Calculated properties

## Mg2ScCr3S8 [R-3m, rhombohedral], neutral chromium vacancy (VCr)
r2SCAN results
change of the net moment by a vacancy: 6 μB

## CaZrV2O8 [I-4m2], neutral O vacancy
r2SCAN results
change of the net moment by a vacancy: 0.25 μB

## Sc5Zr4N10 [C2/m, monoclinic], neutral nitrogen vacancy (VN)
r2SCAN results
change of the net moment by a vacancy: 0.93 μB

## Ag2HgSnTeSe3 [Cm], neutral Te vacancy
r2SCAN+rVV10 results
change of the net moment by a vacancy: 0.00 μB

## double perovskite La2MnTiO6, neutral titanium vacancy (VTi)
r2SCAN+U results
change of the net moment by a vacancy: 0.00 μB

## MnPt5As [P4/mmm, tetragonal], neutral manganese vacancy (VMn)
r2SCAN results
change of the net moment by a vacancy: -4.98 μB

## CaRhAs2 [Cmcm, orthorhombic], neutral calcium vacancy (VCa)
r2SCAN results
change of the net moment by a vacancy: 0.00 μB

## Zr3Al3N [Fd-3m, cubic], neutral nitrogen vacancy (VN)
r2SCAN results
change of the net moment by a vacancy: 0.00 μB

## AgPbSbS3 [P21/c, monoclinic], neutral sulfur vacancy (VS)
r2SCAN results
change of the net moment by a vacancy: 0.00 μB

## Zn2TiON2 [Cmc21], neutral N vacancy
r2SCAN results
change of the net moment by a vacancy: 1 μB

## Mn2FeWO6 [P1], neutral O vacancy
r2SCAN+U results
change of the net moment by a vacancy: 0.00 μB

## Sr2Au6Zn3 [R-3c, rhombohedral], neutral zinc vacancy (VZn)
r2SCAN results
change of the net moment by a vacancy: 0.00 μB